Calculated properties

LiN2Nb (space group Pnma) was studied in r²SCAN, where its bulk modulus equals 119 GPa. Y3InO6 (space group Pnnm) was studied in r²SCAN, where its bulk modulus equals 168 GPa. GaO3Sc (space group Pna2_1) was studied in r²SCAN, where its bulk modulus equals 171 GPa. In2Lu4O9 (space group P-3c1) was studied in r2SCAN+rVV10, where its bulk modulus equals 171 GPa. Within r2SCAN+rVV10, Bi2Cs2Pd (space group Cmcm) is found to have a bulk modulus of 17 GPa. Within r2SCAN+rVV10, Cd2CuInS4 (space group I-42m) is found to have a bulk modulus of 69 GPa. BaTb2Te4 (space group Pnma) was studied in r²SCAN, where its bulk modulus equals 42 GPa. Ag5Cl7 (space group P-1) was studied in r2SCAN+rVV10, where its bulk modulus equals 36 GPa.